Compound	Space group	System	Theory	Remark	Highest zone-center phonon [cm-1]
ordered Mg$_{0.25}$Zn$_{0.75}$S	P3m1	-	GGA-PBEsol	without LO-TO splitting	390
HfNi3	Pmmn	-	GGA-PBEsol	without LO-TO splitting	268
Ta$_2$NbMo$_3$	R$\bar{3}$m	-	GGA-PBEsol	without LO-TO splitting	377
Cs$_2$MgGeS$_4$	I$\bar{4}$2m	-	PET-MAD-S 1.6 (machine-learned potential)	without LO-TO splitting	378
Mg$_2$CuAlSe$_4$	I$\bar{4}$2m	-	vdW-DF	without LO-TO splitting	331
ordered MgSiSb$_{0.5}$P$_{0.5}$As	C2	-	PET-OMAD-S (machine-learned potential)	without LO-TO splitting	451
Ba$_5$Ga$_5$Ge	P$\bar{6}$m2	-	PET-OMAD-S (machine-learned potential)	without LO-TO splitting	202
Ti$_7$AlN$_2$	Fm$\bar{3}$m	-	GGA-PBEsol	without LO-TO splitting	642
Nb$_2$MoPt	P4/mmm	-	GGA-PBEsol	without LO-TO splitting	237
Hg2Ga3AlIn2	Immm	-	SevenNet-l3i5 (machine-learned potential)	without LO-TO splitting	154
half-Heusler MgCuSb	F$\bar{4}$3m	+1.5% isotropic strain within the (001) plane	LDA	without LO-TO splitting	219
Pb5CdSeTe5	P3m1	-	PET-OMAD-S (machine-learned potential)	without LO-TO splitting	128
FeCu$_2$Ga$_3$	P4/mmm	-	GGA-PBEsol	without LO-TO splitting	242
WCrPt$_2$	Cmmm	-	SevenNet-l3i5 (machine-learned potential)	not the ground state; without LO-TO splitting	240
SrNi$_3$B	Imma	-	MACE-MPA-0 (machine-learned potential)	without LO-TO splitting	532
B$_5$N$_2$PAs$_2$	R3m	-	MACE-MPA-0 (machine-learned potential)	without LO-TO splitting	972
TiNb2Si2	P4/mbm	-	PET-OMat-S (machine-learned potential)	without LO-TO splitting	464
Ag2TiN2	P-3m1	-	SevenNet-0 (machine-learned potential)	without LO-TO splitting	690
La$_6$Pt$_2$Au	P$\bar{3}$1m	-	vdW-DF3-opt1	without LO-TO splitting	130
C$_6$H$_8$Cl$_2$N$_2$Ni	P2/c	under 4.5 GPa	rVV10	without LO-TO splitting	3199
CaZnSe$_2$	I$\bar{4}$2d	-	r²SCAN	without LO-TO splitting	228
La2NiSn	Pnma	-	GGA-PBEsol	without LO-TO splitting	160
ordered PbGe$_2$Se$_{0.5}$Te$_{2.5}$	C2/m	-	SevenNet-0 (machine-learned potential)	without LO-TO splitting	149
MgMoN$_2$	R$\bar{3}$m	-	HSE	without LO-TO splitting	714
Zr$_2$Co$_2$Ag	P4/mbm	-	GGA-PBEsol	without LO-TO splitting	229
KPtH$_3$	P6$_3$/mmc	-	HISS	without LO-TO splitting	1604
SnHg$_3$Se$_2$Te$_2$	Cmm2	-	GGA-PBEsol	without LO-TO splitting	169
Au$_2$In$_3$Sb$_2$	Fmm2	-	SevenNet-0 (machine-learned potential)	doubtful: it relaxed to a cell whose proportions differ from the given one's by over 8%; without LO-TO splitting	116
Li$_3$NbS$_3$Se	R3m	-	PET-OMat-S (machine-learned potential)	without LO-TO splitting	466
Y$_3$In$_4$Al$_2$	C2/m	-	PET-OMat-S (machine-learned potential)	without LO-TO splitting	260
FePtPdNi	P2/m	-	MACE-MPA-0 (machine-learned potential)	without LO-TO splitting	243
Ti$_4$InSnC$_2$	P$\bar{6}$m2	-	HSEsol	without LO-TO splitting	656